Calculated properties

Compound	Space group	Theory	Density calculated in the random-phase approximation [g/cm3]	experiment
Ru4Ir5	No. 139	derived from the RPA on the volume (on r²SCAN's orbitals)	18.00	-
Al4GeO8	No. 12	derived from the RPA on the volume (on r²SCAN's orbitals)	3.953	Al4GeO8 (phase not stated): density = 3.63 g/cm³